Computed values

Calculations on TiPd5Pt6 (Immm) with r²SCAN yield a C_abs/V of a small sphere in water (400–700 nm) of 11 μm²/μm³ and a C_abs/V of a small sphere in water (700–1350 nm) of 2.7 μm²/μm³.